Computed values

Compound & Symmetry & Case & Theory & Remark & Result \\
\hline
the reaction AlBr* → Al* + Br* on W(110) & - & - & harmonic transition-state theory on optB88-vdW//rev-vdW-DF2 & the same calculation in rev-vdW-DF2 missed its lab check on barriers; an earlier saddle may be higher & log10(k_f/s⁻¹) at 200 °C 9.2; log10(k_f/s⁻¹) at 300 °C 9.7; log10(k_f/s⁻¹) at 400 °C 10.1; log10 of the reverse rate coefficient in s⁻¹ per surface site at 300 °C, for unit coverages of the reacting species 7.8; log10 of the reactive sticking coefficient at 300 °C 0.0 \\
reaction Rh(acac)* + H* → Rh* + Hacac* on Rh(211) & - & Hacac: acetylacetone (enol), acac: acetylacetonate & harmonic transition-state theory on r²SCAN+rVV10//rev-vdW-DF2 & the same calculation in rev-vdW-DF2 missed its lab check on barriers; the saddle is only one stage's, and another may be higher; DFT didn't follow the whole path; the slab's lower magnetic state isn't used & log10 of the site-normalized forward rate constant in s⁻¹ at unit coverages, 200 °C 1.5; log10 of the site-normalized forward rate constant in s⁻¹ at unit coverages, 300 °C 3.6; log10 of the site-normalized forward rate constant in s⁻¹ at unit coverages, 400 °C 5.0; log10 of the reverse rate coefficient in s⁻¹ per surface site at 300 °C, for unit coverages of the reacting species 8.0 \\
interstitial F atom in the vicinity of the a-HfO2/a-InGa3Zn2O8 interface & - & amorphous HfO2 side of interface 1, depth 0.1 Å, bound to 1 Hf and 1 Zn in the +1 charge state, 2 Hf and 1 Zn in the -1 state & HSE06 & one site in one model; shallow levels aren't counted & stable charge state at the a-InGa3Zn2O8 VBM 1 e; charge state of lowest formation energy at the conduction band minimum of amorphous InGa3Zn2O8 -1 e \\
model 2 of the SiO2/Si(001) interface & - & O atom (bonded to 2 Si at 1.64 to 1.66 Å with an angle of 137°; 2.9 Å from the defect's centre; 1.2 Å into the amorphous SiO2 from the interface) at a regular Si-Si bond with added NH (charge 0; 1.4 Å into the Si from the interface) in a stack & PBEsol ΔSCF on HSE06 geometries & atoms' shifts narrowly missed their lab check; one small model of the interface & oxygen 1s binding energy minus its average over the interior of the amorphous SiO2 lacking the defect -0.35 eV; O 1s binding energy shift due to initial-state effects, relative to the line averaged over the interior of the amorphous SiO2 before the defect is introduced 0.39 eV; final-state term in ΔE_B(O 1s), taking the interior mean of the defect-free amorphous SiO2 as zero -0.74 eV \\
Dy2O3 & Ia-3 & B on O's site & r²SCAN with HSE06 band edges & the host's gap may be too narrow; the carriers probably lie mostly on the host's atoms; 4f levels left out & trap level E_t − E_v (2+/3+) 3.50 eV; trap depth E_c − E_t (2+/3+) 1.95 eV; trap level E_t − E_v (0/2+) 4.11 eV; trap depth E_c − E_t (0/2+) 1.34 eV \\
reaction SiH2SiH2* → 2 SiH2* on Mo/Si-terminated tetragonal MoSi2(110) & - & - & RPBE//rev-vdW-DF2 & not checked against measurements & ΔE_r (each adsorbed species calculated separately) -0.21 eV \\
a-Si3N4 surface at coverages of 4.3 nm⁻² for F and 4.3 nm⁻² for NH & - & reaction Ru(tmm)(CO)3 → Ru(tmm)(CO)2* + CO (Ru(tmm)(CO)3 = tricarbonyl(trimethylenemethane)ruthenium), 1.16 nm² of surface per supercell & r²SCAN+rVV10 & not checked against measurements; its edge-sharing tetrahedra may be unusually reactive; one patch of a glass that a learned potential made; the slab has a lower form & ΔE, separated reactants → adsorbed products 0.73 eV; ΔE_rxn (separated reactants → separated products) 0.90 eV; desorption energy E_des of the gas-phase product 0.17 eV \\
bixbyite In2O3 & Ia-3 & F on O's site next to N on O's site, in its lowest form at each charge & HSE06 & the supercell may bias an open shell's anisotropy; its two charges lie on unlike sites or axes; a charge isn't stable at this strain; not checked against measurements & defect level (+1/0) above E_v with -2% biaxial strain in the (001) plane, in the energetically preferred orientation 1.347 eV; defect level (+1/0) above E_v with +2% biaxial strain in the (001) plane, in the energetically preferred orientation 1.369 eV; CTL (+1/0) from the valence band edge at -1% strain, [110] uniaxial loading, most favourable orientation 1.358 eV \\
bare Cu(111) & - & Br atom (bonded to 3 Cu of the surface; one of 2 alike) of reacted GeBr4 (split into Br2Ge (on Cu) and 2 × Br (on Cu)), coverage 1.14 per nm² & r²SCAN ΔSCF on r²SCAN+rVV10 geometries & its lab check passed, but had no case like this; other products may be lower & Br 3d5/2 core-electron binding energy (CEBE) from E_F on a scale anchored to one measured line 68.69 eV \\
gas-phase reaction SiH2(CH3)2 → SiHCH3 + CH4 & - & - & transition-state theory on PBE0-D3(BJ) with Lindemann falloff & the same calculation in ωB97M-V missed its lab check on main-group rates & log10 k(T, p) in s⁻¹ for T = 300 °C, p = 100 Pa, bath gas N2 -13.2 \\
monoclinic HfO2 & - & nearest-neighbor W_Hf–H_i pair, most stable geometry for each charge state & r²SCAN & not checked against measurements & V_rel (q = 0) -2.6 Å3 \\
F⁻ coordination to aqueous [FeF(H2O)5]²⁺ forming [FeF2(H2O)4]⁺ and releasing H2O & - & - & ωB97M-V/SMD//B3LYP-D4 with no outer waters & this method missed its lab check; the method's mean absolute error on like measurements is 8.1 log units & log K for binding at 25 °C 22.6; standard Gibbs energy of reaction (Δ_rG°) at 25 °C -129.2 kJ/mol \\
(11-26)[1-100] symmetric tilt grain boundary in hcp Ti & - & - & RPBE & not checked against measurements; a lower structure may exist; may depend on the cell's size & work of separation, W_sep 3.21 J/m^2 \\
hydroxylated wurtzite ZnO(0001), with 5.6 bridging OH per nm² & - & N atom (in C6H6N; bonded to H and C, and to Zn of the surface) of the adsorbed product of the step OH* + aniline → NHPh* + H2O, coverage 0.92 per nm² & PBEsol ΔSCF on r²SCAN+rVV10 geometries & not checked against measurements; the slab has an unscreened polarization field; the product may have lower forms & N 1s binding energy shift relative to N bonded to 2 H and C in gas-phase aniline -4.36 eV \\
Si adatom on the Si-terminated (101) surface of ThSi2-type LaSi2 & - & ideal bulk termination & r²SCAN & not checked against measurements; its lowest form is Si vacancy plus 2 × Si adatom; a lower path may exist; another, rearranged cut of this plane is lower; this ideal face wouldn't be stable in equilibrium & Vineyard prefactor for hopping across [010] 15 THz; magnitude of the imaginary mode frequency at the saddle point for the hop across [010] 3.6 THz \\
W at the coincidence interface of Ru(0001) with bcc Ta(110) & - & most stable site, one solute atom per 0.76 nm², matched at 6:5 surface cells, rotated by 19.5°, Ta strained by 0.2% and -1.8% & r²SCAN & an idealized interface, with no sites tried inside the Ta & r_min(W–Ru) measured from the solute 2.64 Å; net Bader charge of the W solute 0.92 e; atomic volume of the W solute (Voronoi) 13.7 Å3 \\
Ru on Mo's site in free-standing monolayer 2H-MoTe2 & - & - & HSE06 & may be a broken-symmetry spin state; such sites, shapes and spins missed their lab check & N_↑ − N_↓ (q = -1) 1 μB \\
amorphous multicomponent oxide with In, Ga and Zn cations in a mole ratio of 4:1:1 & - & O atom (neighbours Zn at 2.02 Å (which has 4 O), In at 2.13 Å (5 O), In at 2.23 Å (5 O), In at 2.26 Å (5 O); 2.54 Å from the defect) at interstitial H (charge -1; as H on metal; nearest metals In at 1.8 Å, In at 2.0 Å, In at 2.9 Å, In at 3.0 Å and Ga at 3.0 Å) & HSE06 ΔSCF on r²SCAN geometries & not checked against measurements; a learned potential made the glass; usually not the lowest form at this charge; without the cell's charged background, about 0.2 eV higher per unit of positive charge & O 1s core-level shift (CLS) from the mean O binding energy in the pristine film -0.65 eV \\
loss of a C atom from CH2CC(C)CHCHC* to the Ni/Si-terminated NiSi(111) surface, leaving CH2CCCHCHC* + C* & - & - & harmonic transition-state theory on RPBE//rev-vdW-DF2 & the surface itself rearranges & log10 of the reverse rate coefficient in s⁻¹ per surface site at 300 °C, for unit coverages of the reacting species 2.7 \\
an adlayer of NiCp on Si-terminated NiSi2(111) & - & 1.54 nm² cell & RPBE//rev-vdW-DF2 & not checked against measurements; at best metastable in rev-vdW-DF2 & integral formation energy per adsorbate at 3.3 nm⁻², Ni(s)/CH4(g)/H2(g) references 6.48 eV; integral formation energy per adsorbate at 5.9 nm⁻², Ni(s)/CH4(g)/H2(g) references 7.77 eV \\
InAs (F-43m) with Si replacing 3.12% of the As atoms (5.6×10²⁰ cm⁻³) & - & periodic impurity array (q = 0), undoped r2SCAN+rVV10 latt. params., w/o SOC & LAK on r²SCAN geometries & the same calculation in HSE06 missed its lab check & calculated change in E_g with doping (host-like valence edge to host-like conduction edge) -0.002 eV \\
the aqueous cleavage of the Si-O bond of Si(NH2)2(OH)-OSiH3 (a cluster model of silicon oxynitride) by OH⁻ & - & 3 further explicit waters, etchant at 1 mol/L, associative path & r²SCAN-D4/SMD//B3LYP-D4 & this method missed its lab check; the change with temperature is unreliable & log10 of the reaction rate per bond in 1/s from the Eyring equation at 80 °C with 1 M etchant 4.4 \\
wurtzite Ga0.75Sc0.25N with La on 8.33% of the cation sites & - & stress-free, one quasi-random Ga32Sc12La4N48 cell, single domain & PBEsol & not checked against measurements & elastic stiffness C11 239 GPa; elastic stiffness C12 130 GPa; elastic stiffness C13 108 GPa; elastic stiffness C33 210 GPa; elastic stiffness C44 62 GPa \\
gas-phase reaction MoCl6 + H2O → MoCl5(OH) + HCl & - & - & PBE0-D3(BJ) & not checked against measurements; the barrier from the reactants' complex may be much higher & one-step enthalpic barrier at 298 K, measured from the isolated reactants 69.4 kJ/mol; activation entropy at 298 K and 1 bar for a single step, relative to separated reactants -131 J/(mol K) \\
reaction Ru(EtCp)(dmpd)(g) + 7 N2H4(g) → Ru(s) + 14 HCN(g) + 17 H2(g) & - & dmpd: 2,4-dimethylpentadienyl & ωB97M-V with measured sublimation enthalpies & this method missed its lab check & reaction enthalpy at 298 K 12.54 eV \\
missing oxygen atom in amorphous In-Ga-Zn oxide with In, Ga and Zn in the atomic ratio 2:3:1 & - & number of atoms: 174, sample index: 1 & HISS & a learned potential made the glass; not checked against measurements & effective long-range hopping barrier with the deepest site as energy zero, charge +2 1.64 eV \\
the reaction SiCl2* → SiCl* + Cl* on Si-terminated PtSi(011) (axes b < a < c) & - & - & optB88-vdW//rev-vdW-DF2 & the same calculation in rev-vdW-DF2 missed its lab check & activation energy from the adsorbed reactant 0.42 eV; E_a,app (from the gas-phase reactant) -1.69 eV \\
reaction Co(acac)3(g) + SiH3N(CH3)2(g) → CoSi(s) + 2 CH2CCHCCH(g) + HCN(g) + 6 CO(g) + 21/2 H2(g) & - & acac: acetylacetonate & optB88-vdW//rev-vdW-DF2 & this method missed its lab check, putting depositions too far uphill & electronic reaction energy ΔE_r 19.32 eV; ΔG at 200 °C with each gas at 1 bar 4.49 eV; ΔG at 300 °C with each gas at 1 bar 1.96 eV; ΔG at 400 °C with each gas at 1 bar -0.58 eV \\
Pt in place of one Si atom 3.5 Å below the Ni-terminated δ-Ni2Si(100) surface & - & axes b < a < c & BEEF-vdW on rescaled rev-vdW-DF2 geometries & the same calculation in rev-vdW-DF2 missed its lab check on pure metals; the clean slab may be magnetic & reaction energy ΔE for host + Pt(s) → Pt-substituted host + Si(s) 2.07 eV \\
wz-Al0.67Sc0.33N:Zn,Hf with 2.08% Zn and 2.08% Hf as percentages of all cation sites & - & cell and ions relaxed to zero stress, one Al30Sc16HfZnN48 SQS cell, single ferroelectric domain & r²SCAN & not checked against measurements & elastic stiffness C11 305 GPa; elastic stiffness C12 148 GPa; elastic stiffness C13 131 GPa; elastic stiffness C33 206 GPa; elastic stiffness C44 100 GPa \\
aqueous cleavage of the Si-O bond of Si(OH)3-OAl(OH)3⁻ (a cluster model of a silicate of Al) by HF & - & 3 additional explicit water molecules, 1 M etchant, associative pathway, not the lowest path found & ωB97M-V/SMD//B3LYP-D4 & this method missed its lab check; the metal has fewer neighbors than in many solids, so may react far more easily than its film; the metal may hold too few waters; forms with a further bridge, which can be much lower, were left out & Gibbs free energy of activation ΔG‡ at 25 °C for the greatest climb from the reactants or any previously reached minimum 70.2 kJ/mol \\
ZnEt2 adsorbed on bare α-MoO3(010) & - & molecular adsorption, coverage 0.77 nm⁻² & r²SCAN+rVV10 & the program warned about an electronic state; the gap nearly closes, so it's sensitive to the cell and method; at best metastable, as a reacted form is lower in r2SCAN+rVV10 & surface deformation energy 0.55 eV; adsorbate contribution to the deformation energy 1.33 eV; interaction energy between the deformed adsorbate and the deformed surface -2.84 eV; dispersion component of the adsorption energy from the nonlocal correlation functional -0.35 eV \\